Simulation summary

Formula, Symmetry, Case, Method, Remark, Result
Hf₂MoRe, "Fm3̄m, #225", -, r2SCAN, the magnetic order is undecided, largest atomic moment 0.26 μB; magnetisation 0.07 T; size of the spin polarisation at Fermi level 17 %; lead of parallel spins over the best other order 2 meV per magnetic atom
Ga₂SnSe₃, "P6₃mc, #186", -, r²SCAN+rVV10 with independent particles and HSE06's gap, -, spread of the onset of absorption between polarisations 1.16 eV; electronic permittivity by independent particles 7.69; limiting solar efficiency of a film 500 nm thick 19.0 %; absorption coefficient at 589 nm 1.33 per μm
Re₇Ir, "P6̄m2, #187", "wavelength: 633, thickness: 10", r2SCAN, -, yellowness b* 0.0; chroma C* 0.0; share of sunlight that a flat surface absorbs 36 %; transmittance of daylight through a film 10 nm thick 19 %; width of the hyperbolic range of photon energy 0.00 eV; contrast of the reflectance between polarisations at 633 nm 9 points
Bi₂CuFeO₆, "R3, #146", -, HSE06, -, free path beyond which half of the heat is carried at 300 K by the Boltzmann equation in HSE06 37.1 nm; share of the heat-carrying phonons' scattering that is by four-phonon collisions at 300 K by the Boltzmann equation in HSE06 10.4 %
LaInN₂, "R3̄m, #166", -, r2SCAN, -, net magnetic moment 0.00 μB per atom
Sc₂Ga₂O₅, "P6₃/mmc, #194", -, HSE06, -, calculated least direct gap 2.37 eV; density 4.72 g/cm³; energy above competing phases 215 meV/atom
Co₂(TeO₃)F₂, "Pnma, #62", -, r²SCAN+U, -, bulk modulus 81 GPa
Cd₂Ge₂AsP₃, "C2, #5", start: HSE06, G0W0 from HSE06 with spin-orbit coupling, -, calculated band gap 1.49 eV
MgVSiO₄, "Imma, #74", -, r²SCAN+U, -, density 4.00 g/cm³; energy above competing phases 32 meV/atom
TiNiGe half-Heusler, -, -, r2SCAN, -, shear modulus 94 GPa; Young's modulus 236 GPa
Tl2CuZnScTe4, R3m, "temperature: 600, bands: hse06, carriers: holes, doping: 19", "strained cells' levels (r²SCAN, without spin-orbit coupling)", -, holes' deformation potential 2.7 eV
TlNbI3Br2Cl, P1, (01-1) surface, r²SCAN+rVV10, -, surface energy 0.17 J/m²
ZnSiAs2, R3m, (11-20) surface, r²SCAN+rVV10, -, work function 4.88 eV
TaW3N, P4/nmm, -, r2SCAN, -, net magnetic moment 0.00 μB per atom
diindium triselenide, "P6₃mc, #186", -, optB86b-vdW, -, exfoliation energy 21.4 meV/Å²
Zn2Sc2O5, R3m, -, DD-r²SCANH with spin-orbit coupling, -, calculated band gap 5.27 eV
Zr₂Si₃, "I4̄m2, #119", -, r2SCAN, -, volume 17.1 Å³ per atom
Fe₃Ge₄Sb₃(110), "Im3̄m, #229", -, r2SCAN, may be polar, surface energy 0.78 J/m²
MgHf5N6, C2/m, -, r2SCAN, -, volume 11.4 Å³ per atom
iron germanium sulfide(100), "P4̄2m, #111", -, r2SCAN, -, surface energy 0.47 J/m²
Na₄GaAlTa₂O₁₀(010), "Pmc2₁, #26", -, r2SCAN, -, ionization potential 6.09 eV
MgHgSi2P4, I-4, carriers: both, "PBEsol, with HSE06's band energies", -, "electron mobility from full matrix elements, along the best axis 470 cm²/(V s); electron mobility in the basal plane, where the crystal is tetragonal, trigonal or hexagonal 460 cm²/(V s); electron mobility along c, where the crystal is tetragonal, trigonal or hexagonal 230 cm²/(V s); weighted electron mobility, the mobility times the density-of-states mass to the power 3/2 170 cm²/(V s); momentum relaxation time of electrons 89 fs; size of the Seebeck coefficient with 10¹⁸ electrons per cm³, by that model 370 μV/K"
GeO(SeO₃), "Pnma, #62", -, r²SCAN+D4, -, formation energy -1.26 eV per atom
Nb₂CH₂, "Fdd2, #43", -, r2SCAN, -, net magnetic moment 0.00 μB per atom
Cu₂HgGeSeS₃, "Cm, #8", -, HSE06, -, calculated least direct gap 0.97 eV
ZnIn₂Se₃, "R3m, #160", -, r2SCAN, -, density 5.22 g/cm³; energy above competing phases 74 meV/atom; cohesive energy 2.97 eV/atom
Ba₁₅SrBi₈Al₈O₄₈, "F4̄3m, #216", -, r2SCAN, -, net magnetic moment 0.00 μB per atom
RaBaCe₂As₄, "Imma, #74", -, r²SCAN+rVV10, -, bulk modulus 57 GPa
CdZn₂InO₄, "I4̄2m, #121", -, r2SCAN, -, net magnetic moment 0.00 μB per atom
AgPa3O2N4, R-3m, -, r2SCAN, -, volume 14.9 Å³ per atom
WAsS2, P3, -, r²SCAN+rVV10, -, density 6.40 g/cm³; energy above competing phases 18 meV/atom; cohesive energy 5.07 eV/atom
TbReCo, "Cmcm, #63", -, r2SCAN, -, shear modulus 55 GPa; Young's modulus 146 GPa